Li2NbO3 (space group C2/m), (010) surface, 13.2 Å film by GGA-PBEsol -> EA 3.26 eV
TeSe₂, two-dimensional structure by r²SCAN+D3(BJ)-ATM -> EA 5.06 eV
HBiSe₂O₆ (space group Cmc2₁, orthorhombic), two-dimensional structure, 3 ML by HSE12 (remark: doubtful) -> EA 2.32 eV
HgVO₃ (space group P-1, triclinic), two-dimensional structure, 2 ML by r²SCAN+D3(BJ) -> EA 5.51 eV